DFT results

4H-SiC, N_{C}–F_{i} pair, 4H polytype, charge +1, spin 1/2, on the quasi-cubic site of C, about Cs symmetry, nucleus: F with 2 Si at 1.63 to 2.00 Å, part of the defect, 1.95 Å from the atom with the most spin | DFT-HSE06 (remark: this charge is never the stable one; in a test radical the isotropic part was over 25% off the all-electron value) | smallest-magnitude ¹⁹F HFC tensor principal component: 372 MHz | intermediate-magnitude principal value of the ¹⁹F hyperfine tensor: 374 MHz | largest-magnitude ¹⁹F HFC tensor principal component: 868 MHz | core-polarization contribution to the isotropic ¹⁹F hyperfine constant: -108 MHz
α-quartz SiO2, P_{Si}–F_{i} pair, charge +1, spin 1/2, about C1 symmetry, nucleus: F with 1 Si at 1.64 Å, part of the defect, 3.49 Å from the atom with the most spin | DFT-HSE06 (remark: HSE06, which gave the structure, may spread the hole too far; in a test radical the isotropic part was over 25% off the all-electron value) | smallest-magnitude ¹⁹F HFC tensor principal component: -15.2 MHz | intermediate-magnitude principal value of the ¹⁹F hyperfine tensor: -18.5 MHz | largest-magnitude ¹⁹F HFC tensor principal component: 24.7 MHz | core-polarization contribution to the isotropic ¹⁹F hyperfine constant: -9.41 MHz